First-principles data

crystal; case; method; remark; net Ru atom uptake per ALD cycle at 100 °C [atoms/nm²]
thermal ALD of Ru on Ru(10-15) from Ru(acac)2(CO)2, then B2H6; doses: 10 Pa for 2 s then 100 Pa for 10 s, with 5 s purges, acac: acetylacetonate; a mean-field microkinetic model on optB88-vdW//rev-vdW-DF2 (worse than guessing on published processes); "this model missed its lab check; every site acts as a step edge in the model; the precursor already loosens a ligand as it lands; the model has no sink for the precursor's carbon, so any that stays limits growth; saturation is unsure, as dense layers rebuild the surface; no growth of Ru, with solid B favoured; that may be false, as this functional puts deposition too far uphill; not yet steady"; 0.00